Simulation summary

| Formula | System | Theory | Remark | Result |
|---|---|---|---|---|
| amorphous mixed oxide of indium, gallium and zinc in the atomic proportions 3:1:2 | O atom (bonded to 1 In, 2 Ga and 1 Zn; 3.11 Å from the defect) at an O vacancy holding one H (charge -1; as H on metal; the missing O was bonded to 2 In and 1 Ga; nearest metals In at 2.0 Å, In at 2.3 Å, Ga at 2.4 Å, Ga at 3.0 Å and Zn at 3.5 Å) | LAK on r²SCAN geometries | such values missed their lab check; a learned potential made the glass; metals trap two of the electrons, and in HSE06 such forms are almost never as stable as charge +1 | ¹⁷O quadrupolar coupling constant C_Q -2.52 MHz |
| amorphous mixed oxide of indium, gallium and zinc in the atomic proportions 5:1:6 | O atom (bonded to 1 Ga and 3 Zn; to 3 Zn without the defect; 2.78 Å from the defect) at interstitial H (charge -1; as H on metal; nearest metals Zn at 1.7 Å, In at 2.0 Å, In at 2.6 Å, Zn at 3.0 Å and Ga at 3.1 Å) | HSE06 on r²SCAN geometries | such values missed their lab check; a learned potential made the glass; usually not the lowest form at this charge | ¹⁷O quadrupolar coupling constant C_Q 1.64 MHz |
| amorphous oxide of In and Zn in the atomic ratio 2:1 | O atom (bonded to 3 In and 1 Zn; 3.73 Å from the defect) at an O vacancy holding one H (charge +1; as H on metal; the missing O was bonded to 3 In and 1 Zn; nearest metals Zn at 2.2 Å, In at 2.2 Å, In at 2.3 Å, In at 2.3 Å and Zn at 3.4 Å) | HSE06 on r²SCAN geometries | such values missed their lab check; a learned potential made the glass; the sign means little, as η is near 1 | ¹⁷O quadrupolar coupling constant C_Q 1.12 MHz |
| amorphous In-Ga-Zn oxide (In:Ga:Zn = 4:1:1) | O atom (bonded to 4 In; 2.83 Å from the defect) at an O vacancy holding one H (charge +1; as H on metal; the missing O was bonded to 4 In; nearest metals In at 2.0 Å, In at 2.1 Å, In at 2.2 Å, In at 2.8 Å and In at 3.7 Å) | LAK on r²SCAN geometries | such values missed their lab check; a learned potential made the glass | ¹⁷O quadrupolar coupling constant C_Q 1.35 MHz |
| amorphous oxide of Ga and Zn in the atomic ratio 2:1 | O atom (bonded to 2 Ga and 1 Zn at 1.87 to 2.08 Å) (the higher in coupling of 2 such), defect-free, quenched sample 1 | LAK on r²SCAN geometries | such values missed their lab check; a learned potential made the glass | ¹⁷O quadrupolar coupling constant C_Q 5.34 MHz |
| melt-quenched amorphous InGaZnO4 (quench rate 270 K/ps) | O atom (bonded to 3 In and 1 Ga; 2.59 Å from the defect) at an O vacancy (charge 0; the missing O was bonded to 2 In, 1 Ga and 1 Zn; nearest metals Zn at 1.8 Å, In at 1.9 Å, In at 2.7 Å, Ga at 3.3 Å and Ga at 3.5 Å) | HSE06 on r²SCAN geometries | such values missed their lab check; a learned potential made the glass; includes a lasting rearrangement of the glass | ¹⁷O quadrupolar coupling constant C_Q 2.82 MHz |
| amorphous oxide of Ga and Zn in the atomic ratio 1:2 | O atom (bonded to 2 Ga and 1 Zn; 2.72 Å from the defect) at interstitial H (charge -1; as H on metal; nearest metals Zn at 1.6 Å, Zn at 1.8 Å, Ga at 2.8 Å, Ga at 2.9 Å and Ga at 3.1 Å) | HSE06 on r²SCAN geometries | such values missed their lab check; a learned potential made the glass; usually not the lowest form at this charge | ¹⁷O quadrupolar coupling constant C_Q 5.36 MHz |
| amorphous oxide of Ga and Zn in the atomic ratio 1:5 | O atom (bonded to 4 Zn; 3.39 Å from the defect) at interstitial H (charge -1; as a hydroxyl; nearest metals Zn at 2.4 Å, Zn at 2.4 Å, Zn at 2.6 Å, Zn at 2.6 Å and Zn at 2.7 Å) | LAK on r²SCAN geometries | such values missed their lab check; a learned potential made the glass; metals trap two of the electrons, and in HSE06 such forms are almost never as stable as charge +1; includes a lasting rearrangement of the glass | ¹⁷O quadrupolar coupling constant C_Q 4.12 MHz |
| amorphous In-Ga-Zn oxide (In:Ga:Zn = 1:2:1) | O atom (bonded to 1 In, 2 Ga and 1 Zn; 3.79 Å from the defect) at interstitial H (charge -1; as a hydroxyl; nearest metals Zn at 2.5 Å, Zn at 2.5 Å, Zn at 2.5 Å, Ga at 3.2 Å and Ga at 3.2 Å) | HSE06 on r²SCAN geometries | such values missed their lab check; a learned potential made the glass; metals trap two of the electrons, and in HSE06 such forms are almost never as stable as charge +1; includes a lasting rearrangement of the glass | ¹⁷O quadrupolar coupling constant C_Q 2.14 MHz |
| amorphous mixed oxide of indium, gallium and zinc in the atomic proportions 1:1:4 | O atom (bonded to 1 In and 3 Zn at 1.97 to 2.16 Å), defect-free, quenched sample 3 | r²SCAN with semicore states | such values missed their lab check; a learned potential made the glass | ¹⁷O quadrupolar coupling constant C_Q 2.19 MHz |
| amorphous oxide of In and Ga in the atomic ratio 2:1 | O atom (bonded to 3 In and 1 Ga; 3.88 Å from the defect) at an O vacancy holding two H (charge +2; as one H on metal and a hydroxyl; the missing O was bonded to 4 In; nearest metals In at 2.1 Å, In at 2.2 Å, In at 2.3 Å, In at 2.6 Å and In at 3.6 Å) | HSE06 on r²SCAN geometries | such values missed their lab check; a learned potential made the glass | ¹⁷O quadrupolar coupling constant C_Q 1.50 MHz |
| amorphous mixed oxide of indium, gallium and zinc in the atomic proportions 5:1:3 | O atom (bonded to 4 In; 3.94 Å from the defect) at interstitial H (charge -1; as a hydroxyl; nearest metals Zn at 2.4 Å, In at 2.6 Å, In at 2.7 Å, In at 2.7 Å and In at 2.8 Å) | DFT-r2SCAN | such values missed their lab check; a learned potential made the glass; it may ionize in a larger cell; metals trap two of the electrons, and in HSE06 such forms are almost never as stable as charge +1 | ¹⁷O quadrupolar coupling constant C_Q 0.51 MHz; EFG tensor asymmetry 0.88 |
| amorphous In-Ga-Zn oxide (In:Ga:Zn = 1:3:2) | O atom (bonded to 3 Ga; 3.39 Å from the defect) at interstitial H (charge -1; as a hydroxyl; nearest metals Zn at 2.2 Å, Ga at 2.5 Å, Ga at 2.7 Å, In at 2.8 Å and Ga at 3.0 Å) | HSE06 on r²SCAN geometries | such values missed their lab check; a learned potential made the glass; it may ionize in a larger cell; metals trap two of the electrons, and in HSE06 such forms are almost never as stable as charge +1; includes a lasting rearrangement of the glass | ¹⁷O quadrupolar coupling constant C_Q 6.15 MHz |
| amorphous form of Ga2O3 | O atom (bonded to 3 Ga; 2.28 Å from the defect) at interstitial H (charge -1; as H on metal; nearest metals Ga at 1.6 Å, Ga at 2.4 Å, Ga at 2.6 Å, Ga at 2.9 Å and Ga at 2.9 Å) | LAK on r²SCAN geometries | such values missed their lab check; a learned potential made the glass; the structure isn't a minimum in HSE06; usually not the lowest form at this charge | ¹⁷O quadrupolar coupling constant C_Q 5.26 MHz |
| amorphous In-Zn oxide (In:Zn = 1:2) | O atom (bonded to 1 In and 2 Zn; to 2 In and 2 Zn without the defect; 2.78 Å from the defect) at an O vacancy (charge +2; the missing O was bonded to 3 In and 2 Zn; nearest metals Zn at 2.2 Å, In at 2.4 Å, In at 2.4 Å, Zn at 2.4 Å and In at 2.6 Å) | HSE06 on r²SCAN geometries | such values missed their lab check; a learned potential made the glass | ¹⁷O quadrupolar coupling constant C_Q -2.69 MHz |
| amorphous mixed oxide of indium, gallium and zinc in the atomic proportions 4:2:3 | O atom (bonded to 1 In and 2 Ga; 2.65 Å from the defect) at interstitial H (charge -1; as H on metal; nearest metals In at 1.8 Å, Ga at 2.3 Å, Ga at 2.7 Å, Zn at 2.8 Å and Zn at 3.0 Å) | HSE06 on r²SCAN geometries | such values missed their lab check; a learned potential made the glass; usually not the lowest form at this charge | ¹⁷O quadrupolar coupling constant C_Q 6.74 MHz |
| amorphous oxide of In and Ga in the atomic ratio 3:1 | O atom (bonded to 1 In and 2 Ga; 3.98 Å from the defect) at interstitial H (charge -1; as H on metal; nearest metals In at 1.8 Å, In at 1.9 Å, Ga at 2.8 Å, Ga at 3.0 Å and Ga at 3.7 Å) | LAK on r²SCAN geometries | such values missed their lab check; a learned potential made the glass; usually not the lowest form at this charge | ¹⁷O quadrupolar coupling constant C_Q -4.86 MHz |
| amorphous In-Ga-Zn oxide (In:Ga:Zn = 1:1:2) | O atom (bonded to 1 In, 1 Ga and 1 Zn at 1.82 to 2.21 Å), defect-free, quenched sample 6 | r²SCAN with semicore states | such values missed their lab check; a learned potential made the glass | ¹⁷O quadrupolar coupling constant C_Q 5.00 MHz |
| amorphous In-Ga oxide (In:Ga = 1:1) | O atom (bonded to 3 In and 1 Ga; 3.43 Å from the defect) at interstitial H (charge +1; as a hydroxyl; nearest metals Ga at 2.4 Å, In at 2.6 Å, Ga at 2.9 Å, In at 3.0 Å and In at 3.2 Å) | LAK on r²SCAN geometries | such values missed their lab check; a learned potential made the glass | ¹⁷O quadrupolar coupling constant C_Q 3.20 MHz |
| amorphous mixed oxide of indium, gallium and zinc in the atomic proportions 3:1:1 | O atom (bonded to 1 In and 3 Zn; to 2 In and 2 Zn without the defect; 3.89 Å from the defect) at interstitial H (charge +1; as a hydroxyl; nearest metals Zn at 2.4 Å, Zn at 2.4 Å, In at 2.6 Å, Zn at 2.8 Å and Zn at 2.9 Å) | DFT-r2SCAN | such values missed their lab check; a learned potential made the glass | ¹⁷O quadrupolar coupling constant C_Q 4.34 MHz; EFG tensor asymmetry 0.55 |
| amorphous mixed oxide of indium, gallium and zinc in the atomic proportions 1:3:6 | O atom (bonded to 1 Ga and 3 Zn at 1.90 to 2.02 Å), defect-free, quenched sample 4 | HSE06 on r²SCAN geometries | such values missed their lab check; a learned potential made the glass | ¹⁷O quadrupolar coupling constant C_Q -2.54 MHz |
| amorphous oxide of Ga and Zn in the atomic ratio 5:1 | O atom (bonded to 3 Ga at 1.91 to 1.95 Å), defect-free, quenched sample 1 | LAK on r²SCAN geometries | such values missed their lab check; a learned potential made the glass; the sign means little, as η is near 1 | ¹⁷O quadrupolar coupling constant C_Q -3.41 MHz |
| amorphous mixed oxide of indium, gallium and zinc in the atomic proportions 2:1:1 | O atom (bonded to 2 In and 1 Ga; to 2 In, 1 Ga and 1 Zn without the defect; 3.91 Å from the defect) at interstitial H (charge +1; as a hydroxyl; nearest metals Ga at 2.3 Å, In at 2.4 Å, Ga at 2.5 Å, Ga at 2.8 Å and In at 3.0 Å) | LAK on r²SCAN geometries | such values missed their lab check; a learned potential made the glass | ¹⁷O quadrupolar coupling constant C_Q 5.09 MHz |
| amorphous mixed oxide of indium, gallium and zinc in the atomic proportions 2:1:2 | O atom (bonded to 2 In and 1 Zn; 3.16 Å from the defect) at an O vacancy holding one H (charge +1; as H on metal; the missing O was bonded to 3 In and 1 Zn; nearest metals Zn at 1.8 Å, In at 2.2 Å, In at 2.4 Å, In at 2.6 Å and In at 3.2 Å) | DFT-r2SCAN | such values missed their lab check; a learned potential made the glass | ¹⁷O quadrupolar coupling constant C_Q 4.76 MHz; EFG tensor asymmetry 0.51 |
| amorphous mixed oxide of indium, gallium and zinc in the atomic proportions 2:2:1 | O atom (bonded to 1 Ga and 2 Zn at 1.86 to 2.02 Å), defect-free, quenched sample 4 | LAK on r²SCAN geometries | such values missed their lab check; a learned potential made the glass | ¹⁷O quadrupolar coupling constant C_Q 3.74 MHz |
| amorphous In-Ga-Zn oxide (In:Ga:Zn = 2:3:1) | O atom (bonded to 2 In and 1 Ga; 3.77 Å from the defect) at an O vacancy (charge +2; the missing O was bonded to 2 In, 1 Ga and 1 Zn; nearest metals Ga at 1.7 Å, Zn at 2.1 Å, In at 2.4 Å, In at 2.5 Å and In at 3.5 Å) | HSE06 on r²SCAN geometries | such values missed their lab check; a learned potential made the glass; includes a lasting rearrangement of the glass | ¹⁷O quadrupolar coupling constant C_Q 5.42 MHz |
| amorphous mixed oxide of indium, gallium and zinc in the atomic proportions 3:2:1 | O atom (bonded to 3 In and 1 Zn; 3.95 Å from the defect) at interstitial H (charge -1; as a hydroxyl; nearest metals Zn at 2.3 Å, In at 2.5 Å, Ga at 2.6 Å, In at 2.8 Å and In at 3.4 Å) | LAK on r²SCAN geometries | such values missed their lab check; a learned potential made the glass; it may ionize in a larger cell; metals trap two of the electrons, and in HSE06 such forms are almost never as stable as charge +1 | ¹⁷O quadrupolar coupling constant C_Q -1.90 MHz |
| amorphous mixed oxide of indium, gallium and zinc in the atomic proportions 2:1:3 | O atom (bonded to 2 In and 2 Zn; 2.63 Å from the defect) at interstitial H (charge -1; as H on metal; nearest metals In at 1.8 Å, In at 2.5 Å, In at 2.9 Å, In at 3.2 Å and Zn at 3.3 Å) | HSE06 on r²SCAN geometries | such values missed their lab check; a learned potential made the glass; usually not the lowest form at this charge; the sign means little, as η is near 1 | ¹⁷O quadrupolar coupling constant C_Q 2.52 MHz |
| amorphous In-Zn oxide (In:Zn = 1:1) | O atom (bonded to 2 In and 2 Zn; to 2 In and 1 Zn without the defect; 3.33 Å from the defect) at interstitial H (charge -1; as a hydroxyl; nearest metals Zn at 2.2 Å, Zn at 2.4 Å, In at 2.6 Å, In at 2.6 Å and In at 2.7 Å) | HSE06 on r²SCAN geometries | such values missed their lab check; a learned potential made the glass; metals trap two of the electrons, and in HSE06 such forms are almost never as stable as charge +1; includes a lasting rearrangement of the glass | ¹⁷O quadrupolar coupling constant C_Q -3.89 MHz |
| amorphous oxide of In and Ga in the atomic ratio 1:5 | O atom (bonded to 1 In and 2 Ga; 3.70 Å from the defect) at an O vacancy holding one H (charge +1; as H on metal; the missing O was bonded to 1 In and 3 Ga; nearest metals Ga at 2.0 Å, In at 2.3 Å, Ga at 2.4 Å, Ga at 2.9 Å and In at 3.6 Å) | DFT-r2SCAN | such values missed their lab check; a learned potential made the glass | ¹⁷O quadrupolar coupling constant C_Q 5.79 MHz; EFG tensor asymmetry 0.16 |
| amorphous oxide of In and Zn in the atomic ratio 5:1 | O atom (bonded to 4 In and 1 Zn at 2.04 to 2.53 Å), defect-free, quenched sample 1 | DFT-r2SCAN | such values missed their lab check; a learned potential made the glass | ¹⁷O quadrupolar coupling constant C_Q 1.38 MHz; EFG tensor asymmetry 0.24 |
| amorphous oxide of In and Zn in the atomic ratio 1:3 | O atom (bonded to 3 Zn; 3.33 Å from the defect) at an O vacancy (charge +2; the missing O was bonded to 4 Zn; nearest metals Zn at 2.4 Å, Zn at 2.5 Å, Zn at 2.5 Å, Zn at 2.6 Å and Zn at 2.8 Å) | LAK on r²SCAN geometries | such values missed their lab check; a learned potential made the glass | ¹⁷O quadrupolar coupling constant C_Q 4.24 MHz |